r2SCAN meta-GGA run on amorphous InGaO_x (In/Ga = 2/1), O atom (of a hydroxyl; neighbours Ga at 1.87 Å (which has 5 O), In at 2.16 Å (6 O); H at 0.994 Å; 0.99 Å from the defect) at interstitial H (charge -1; as a hydroxyl; nearest metals Ga at 2.4 Å, In at 2.6 Å, Ga at 2.8 Å, In at 3.0 Å and In at 3.1 Å) (remark: such values missed their lab check; a learned potential made the glass; metals trap two of the electrons, and in HSE06 such forms are almost never as stable as charge +1) finished: quadrupole coupling C_Q of ¹⁷O = -5.03 MHz, field-gradient asymmetry η = 0.83
HSE06 hybrid DFT run on niobium adatom on a free-standing trigonal-prismatic (2H) MoS2 monolayer (remark: the same atoms are lower as another defect; such sites, shapes and spins missed their lab check) finished: net spin moment (charge +2) = 3 μB, distance from the Nb atom to its nearest neighbour, S (charge +2) = 2.48 Å, height of the Nb atom above the sheet's outer atomic plane (charge +2) = 1.67 Å, Bader charge of the Nb atom (charge +2) = 1.34 e, net spin moment (charge +1) = 4 μB, distance from the Nb atom to its nearest neighbour, S (charge +1) = 2.42 Å
HISS + one-dimensional multiphonon theory with HSE06 coupling run on monoclinic HfO2, H_{i}-Ta_{Hf} complex, net spin 0 μB at charge +2 and 1 μB at charge +1, in a metastable form at charge +1 (remark: one charge is never the lowest (negative U); the pair isn't bound at some charges; near or past the s-wave limit, so it only shows fast capture; such values missed their lab check badly, and real capture can be far faster) finished: direct multiphonon capture cross-section at 300 K (electron capture at charge +2) = 4.1e-14 cm²
r2SCAN-D4//ωB97X-D3(BJ) run on gas-phase dissociative electron attachment e⁻ + Sc(tBu)Cl2 → Sc(tBu)Cl⁻ (rearranged) + Cl (remark: not checked against measurements) finished: thermochemical threshold energy at 0 K = 4.52 eV
HSE06 on r2SCAN geometries run on interstitial Ag atom in organosilicate glass (SiCOH) with a single methyl group per Si, mean over cells' lowest sites (remark: not checked against measurements; the glass is a bond-switching model) finished: transition level above valence band (+1/0) = 3.90 eV, transition level above valence band (0/-1) = 5.07 eV
TASK run on interstitial O atom in the vicinity of the a-HfO2/a-In2O3 interface, 1.7 Å into the amorphous HfO2 from interface 2, bonded to 2 In + 1 O at charge +2, bonded to 2 Hf + 1 In at charge -2 (remark: one site in one model; shallow levels aren't counted; includes a wider rearrangement of the stack; the defect moves or rebonds away from this site; its depth differs with its charge) finished: stable charge with the Fermi level at the VBM of amorphous In2O3 = 2 e, stable charge with the Fermi level at the CBM of amorphous In2O3 = -2 e
HSE06 hybrid DFT run on diamond cubic Si, F_{i}-Te_{Si} complex, charge 0, spin 1/2, about C3v symmetry, nucleus: Te with 4 Si at 2.61 to 2.90 Å, part of the defect, 2.61 Å from the atom with the most spin (remark: the cell is far too small for this state; sensitive to the k-mesh) finished: net spin on the atom (in its Voronoi cell) = 0.032 electrons, net s spin on the atom (in its PAW sphere) = 0.022 electrons, net p spin on the atom (in its PAW sphere) = 0.001 electrons, net d spin on the atom (in its PAW sphere) = 0.003 electrons
r2SCAN meta-GGA run on IrSi [Pnma], Cl trapped at a vacancy of Si, Cl next to 6 Ir and 2 Si finished: vibrational energy ħω of Cl in the fixed host (lowest of three modes) = 23 meV, vibrational energy ħω of Cl in the fixed host (middle of three modes) = 26 meV, vibrational energy ħω of Cl in the fixed host (highest of three modes) = 26 meV
rev-vdW-DF2 run on HCN adsorbed on Al-terminated Ni2Al3(10-11) finished: shortest bond from adsorbate C to surface Al = 2.00 Å, shortest bond from adsorbate N to surface Al = 1.83 Å, C-H bond length within the adsorbate = 1.10 Å, C-N bond length within the adsorbate = 1.46 Å
PBEsol ΔSCF on r2SCAN+rVV10 geometries run on bare GaN(10-10), C atom (bonded to H and 2 C; C-C 1.38 to 1.39 Å; one of 2 alike) of intact adsorbed pyridine, coverage 1.01 per nm² (remark: not checked against measurements; less sure, as electrons probably drifted into a level that the hole pulls down) finished: core-level C 1s binding-energy shift (relative to C bonded to H and 2 C in gaseous pyridine, the lower in binding energy of 2 such) = 0.25 eV
r2SCAN+rVV10 run on uncovered (111) face of iridium, gain peak (mostly the umbrella of CH3 bonded to Si) in the infrared difference spectrum (after less before, reacting groups only, field normal to the surface, 20 cm-1 line width) of the step SiHMe3 → SiMe3* + H*, 1.0 nm² cell (remark: not checked against measurements; the product may have lower forms) finished: infrared intensity gained (per cell, as that of one line of the same height) = 4.0 km/mol
r2SCAN meta-GGA run on amorphous InGaO_x (In/Ga = 3/1), In atom (with a share of the trapped electrons; neighbours O at 2.11, 2.11, 2.26 and 2.42 Å; nearest metal Ga at 2.74 Å; 1.66 Å from the defect) at an O vacancy with one H 3.6 Å away (charge -1; as H on metal; the missing O was bonded to 3 In and 1 Ga; the metals nearest to the vacant site are Ga at 1.3 Å, In at 1.7 Å, In at 2.6 Å, In at 2.6 Å and In at 3.7 Å) (remark: a learned potential made the glass; metals trap two of the electrons, and in HSE06 such forms are almost never as stable as charge +1) finished: gain of s electrons in the atom's sphere (relative to the same atom without the defect) = 0.12